r2SCAN run on CaAg4Al4 (space group I4/m) finished: EFG Vzz (Ca) = 2.57 ×10²¹ V/m², calcium electric field gradient (EFG) asymmetry parameter = 0.00, modulus of the calcium nuclear quadrupole coupling e²Qq/h = 2.54 MHz, highest-frequency Ca NQR line = 0.543 MHz, EFG Vzz (Ag) = 12.3 ×10²¹ V/m², silver electric field gradient (EFG) asymmetry parameter = 0.23